Computed values

[DFT-r2SCAN] 4H-SiC in P63mc, Al on Si's site next to interstitial H, on the quasi-cubic site of Si, net spin 1 μB at charge -1 and 0 μB at charge -2 (remark: one charge is never the lowest (negative U); the pair isn't bound at some charges; such values missed their lab check): PL FWHM (0 K, hole capture, initial charge -2) = 0.44 eV
[r2SCAN+rVV10] (110) surface of ZnF₂ with one extra ZnF₂ unit, ligand transfer F* + Hhfac → hfac* + HF, which hands hfac to the added Zn atom (originally bonded to 5 F), 1.65 nm² supercell: zero-point energy contribution to the activation energy from the adsorbed state = -0.06 eV, ZPE correction to ETS (referenced to separated reactants) = -0.07 eV, zero-point energy change upon adsorption prior to reaction = 0 eV, ZPE(separated products) − ZPE(separated reactants) = -0.11 eV
[optB86b-vdW] 0°-aligned MgBr₂-on-ZrSe₂ heterobilayer with AbC-BcA stacking order, stacking order: bottom → top, anions: uppercase, in-plane lattices: strained to match (remark: not checked against measurements): potential step ΔV (upper minus lower vacuum) = 86.5 mV, interlayer shear frequency ωS in the rigid-layer model = 12.2 cm⁻¹, wavenumber of the rigid-layer breathing mode = 31.1 cm⁻¹
[DFT-r2SCAN] β-silicon nitride, pair made of a substitutional Ge impurity at the Si site and a substitutional P impurity at the Si site (Ge(Si)–P(Si)), net magnetization 1 μB (q = -2), 0 μB (q = -3) (remark: it has rearranged away from the named sites; one charge is never the lowest (negative U); the pair isn't bound at some charges; this method missed its lab check): (2−/3−) charge transition level above the VBM = 4.05 eV, (2−/3−) charge transition level below the CBM = 0.94 eV
[DFT-PBEsol] (Si, C)-codoped Al₀.₆₇Sc₀.₃₃N in the layered hexagonal structure (buckling fixed at zero, 2.08% cation and 2.08% anion substitution, respectively), unstressed, disorder represented by a single Al₃₁Sc₁₆SiCN₄₇ quasirandom cell (remark: not checked against measurements): energy difference from the wurtzite phase, E − E_wurtzite = 55.0 meV per formula unit
[r2SCAN+rVV10] SiO₂(0001) α-quartz surface bearing 9.7 geminal silanols/nm², reaction O-H* + SiH3(NiPr2) → O-SiH3* + HNiPr2 (first ligand exchange), 1.44 nm² supercell (remark: the saddle covers only part of the step): R(H-N) in the transition-state geometry, new bond = 1.20 angstrom, R(Si-O) in the transition-state geometry, new bond = 3.33 angstrom, R(O-H) in the transition-state geometry, bond broken = 1.32 angstrom, R(Si-N) in the transition-state geometry, bond broken = 1.80 angstrom, lower bound on the imaginary frequency of the transition state = 116 cm⁻¹
[RPBE+D4] substitutional W at a Si site of the coincidence interface joining Si-terminated CoSi₂(111) to two graphene layers, 1 solute per 1.10 nm², 3:7 surface-cell coincidence, twist 10.9°, graphene strain 0.1% and 0.1% (remark: the same calculation in r2SCAN missed its lab check; an idealized interface, with no sites tried inside the graphene): change in ideal work of separation per segregant atom, Rice-Wang thermodynamic model, segregant on the CoSi₂ fracture surface (negative if embrittling) = 0.03 eV
[rev-vdW-DF2] F at a subsurface interstitial site of Mo(111), 1.9 × 10¹⁴ F atoms/cm², most stable position in the 2.15–4.3 Å depth range (remark: this method missed its lab check on pure metals): solution energy E_sol of F relative to HF(g) − ½ H₂(g) (E_sol < 0 exothermic) = 3.78 eV, ΔE relative to on-surface F = 5.32 eV
[PBE0-D3(BJ)//ωB97X-D3(BJ)] the gas-phase dissociative ionization e⁻ + GeMe3(dmp) → GeMe3⁺ + dmp + 2 e⁻, dmp: 3-dimethylaminopropyl (remark: not checked against measurements): thermochemical threshold Eth(0 K) = 9.46 eV
[DFT-HSE06] oxygen-vacancy–sulfur complex near the interface of Al₂O₃-capped GaN(0001), Ga-face (0001) GaN/a-Al₂O₃ interface 1, 0.8 Å into the Al₂O₃ (remark: one site in one model; a lower structure may be missing; not checked against measurements): energy gain on capture of a neutral S atom from vacuum (Fermi level at the centre of the GaN gap, positive if exothermic) = 3.61 eV
[DD-PBE0 on HSE06 geometries] rutile (titanium dioxide), substitutional Cr impurity at the Ti site (Cr(Ti)), charge +1, spin 1/2, about C1 symmetry, nucleus: Cr with 6 O at 1.62 to 2.25 Å, part of the defect and with the most spin (remark: transition-metal guests' couplings missed their lab check; the orbital term is left out, and may be large): isotropic ⁵³Cr hyperfine coupling constant = 26.5 MHz, ⁵³Cr dipolar hyperfine coupling A_dip (A∥ = A_iso + 2A_dip) = 26.9 MHz
[PBEsol with a finer k-mesh on r2SCAN+rVV10 geometries] W/o-ZrO₂/W stack in short circuit ((001)-oriented Pca2_1 film, (110)-oriented metal), 8 cation planes thick, bcc W strained to fit the film, abrupt single-domain model, polarization counted from cubic fluorite, with 1/2 F added for each outermost cation at its top interface, at the top electrode (remark: the same calculation in r2SCAN+rVV10 missed its lab check; includes any change in the interface's bonding): change in electron barrier height on polarisation reversal (pointing away from the electrode minus towards it) = -0.42 eV